Simulation summary

Task: estimate the r2SCAN+rVV10 result for H₂ adsorbate on a bare silicon (100) substrate, p(2×2) buckled-dimer surface (undissociated, 0.85 molecules/nm²).
Answer: energy cost of deforming the surface to its adsorbed geometry 0.00 eV, distortion energy of the adsorbate, E_dist,ads 0.00 eV, interaction energy of the deformed adsorbate and surface -0.06 eV, nonlocal correlation contribution to the adsorption energy (dispersion) -0.03 eV, ΔZPE of adsorption 0.03 eV and largest harmonic wavenumber of the adsorbed species 4368 1/cm

Task: estimate the r2SCAN+rVV10 result for SiF₂ adsorbate on a bare germanium (100) substrate, p(2×2) buckled-dimer surface (undissociated, 0.78 molecules/nm²).
Answer: energy cost of deforming the surface to its adsorbed geometry 0.85 eV, distortion energy of the adsorbate, E_dist,ads 0.02 eV, interaction energy of the deformed adsorbate and surface -2.90 eV, nonlocal correlation contribution to the adsorption energy (dispersion) -0.18 eV, ΔZPE of adsorption 0.06 eV and largest harmonic wavenumber of the adsorbed species 899 1/cm

Q: What does r2SCAN+rVV10 give for HCOOH adsorbed on hydroxylated monoclinic ZrO2(-111), with 4.5 bridging OH per nm² (coverage 0.75 per nm², intact) (remark: at best metastable, as a reacted form is lower in r2SCAN+rVV10; a bond of the surface opens)?
A: The energy cost of deforming the surface to its adsorbed geometry is 0.99 eV, the distortion energy of the adsorbate, E_dist,ads is 1.75 eV, the interaction energy of the deformed adsorbate and surface is -3.92 eV, the nonlocal correlation contribution to the adsorption energy (dispersion) is -0.31 eV, the ΔZPE of adsorption is 0.10 eV and the largest harmonic wavenumber of the adsorbed species is 3385 1/cm.

Task: estimate the r2SCAN+rVV10 result for SiH3(NMe2) adsorbed on α-cristobalite SiO2(101) with 4.9 Si-CH3 per nm² (coverage 0.61 per nm², intact).
Answer: energy cost of deforming the surface to its adsorbed geometry 0.01 eV, distortion energy of the adsorbate, E_dist,ads 0.00 eV, interaction energy of the deformed adsorbate and surface -0.35 eV and nonlocal correlation contribution to the adsorption energy (dispersion) -0.24 eV

Task: estimate the r2SCAN+rVV10 result for CH₃/Ru(0001), clean surface (undissociated, 0.99 molecules/nm²).
Answer: energy cost of deforming the surface to its adsorbed geometry 0.05 eV, distortion energy of the adsorbate, E_dist,ads 0.51 eV, interaction energy of the deformed adsorbate and surface -3.00 eV, nonlocal correlation contribution to the adsorption energy (dispersion) -0.22 eV, ΔZPE of adsorption 0.09 eV and largest harmonic wavenumber of the adsorbed species 2836 1/cm

Q: What does r2SCAN+rVV10 give for tricarbonyl(1,3-cyclohexadiene)ruthenium adsorbed on hydroxylated α-Al2O3(0001), with 15.3 bridging OH per nm² (coverage 0.73 per nm², intact)?
A: The energy cost of deforming the surface to its adsorbed geometry is 0.04 eV, the distortion energy of the adsorbate, E_dist,ads is 0.03 eV, the interaction energy of the deformed adsorbate and surface is -0.85 eV and the nonlocal correlation contribution to the adsorption energy (dispersion) is -0.47 eV.

Q: What does r2SCAN+rVV10 give for Si₀.₅Ge₀.₅(100)-(2×1) with H-capped dimers (one H per dimer atom) and adsorbed WOCl₄ (undissociated, 0.82 molecules/nm²) (remark: the gap nearly closes, so it's sensitive to the cell and method; one random arrangement of the alloy)?
A: The energy cost of deforming the surface to its adsorbed geometry is 0.05 eV, the distortion energy of the adsorbate, E_dist,ads is 0.05 eV, the interaction energy of the deformed adsorbate and surface is -0.81 eV, the nonlocal correlation contribution to the adsorption energy (dispersion) is -0.42 eV, the ΔZPE of adsorption is 0.01 eV and the largest harmonic wavenumber of the adsorbed species is 1045 1/cm.

Task: estimate the r2SCAN+rVV10 result for MeNH2 adsorbed on hydroxylated monoclinic HfO2(-111), with 2.3 terminal OH and 2.3 bridging OH per nm² (coverage 0.76 per nm², intact).
Answer: energy cost of deforming the surface to its adsorbed geometry 0.23 eV, distortion energy of the adsorbate, E_dist,ads 0.02 eV, interaction energy of the deformed adsorbate and surface -1.84 eV and nonlocal correlation contribution to the adsorption energy (dispersion) -0.24 eV

Q: What does r2SCAN+rVV10 give for HfCp(NMe2)3 adsorbed on bare Ir(111) (undissociated, 0.98 molecules/nm²)?
A: The energy cost of deforming the surface to its adsorbed geometry is 1.03 eV, the distortion energy of the adsorbate, E_dist,ads is 1.99 eV, the interaction energy of the deformed adsorbate and surface is -6.16 eV and the nonlocal correlation contribution to the adsorption energy (dispersion) is -1.64 eV.

Q: What does r2SCAN+rVV10 give for adsorbed WF₆ on β-Si₃N₄(0001) with surface densities of 6.0 nm⁻² NH₂ and 6.0 nm⁻² NH (undissociated, 0.67 molecules/nm²)?
A: The energy cost of deforming the surface to its adsorbed geometry is 0.55 eV, the distortion energy of the adsorbate, E_dist,ads is 1.32 eV, the interaction energy of the deformed adsorbate and surface is -2.91 eV and the nonlocal correlation contribution to the adsorption energy (dispersion) is -0.35 eV.

Q: What does r2SCAN+rVV10 give for B₂H₆ on the 0.5 ML threefold-O (2×1) precovered Mo(110) surface (undissociated, 0.89 molecules/nm²) (remark: at best metastable, as a reacted form is lower in r2SCAN+rVV10)?
A: The energy cost of deforming the surface to its adsorbed geometry is 0.05 eV, the distortion energy of the adsorbate, E_dist,ads is 0.04 eV, the interaction energy of the deformed adsorbate and surface is -0.55 eV and the nonlocal correlation contribution to the adsorption energy (dispersion) is -0.27 eV.

Task: estimate the r2SCAN+rVV10 result for SiMe3(NMe2) adsorbed on 4H-SiC(0001), with one OH on each top Si atom (undissociated, 1.02 molecules/nm²) (remark: an idealized termination).
Answer: energy cost of deforming the surface to its adsorbed geometry 0.14 eV, distortion energy of the adsorbate, E_dist,ads 0.06 eV, interaction energy of the deformed adsorbate and surface -0.83 eV and nonlocal correlation contribution to the adsorption energy (dispersion) -0.44 eV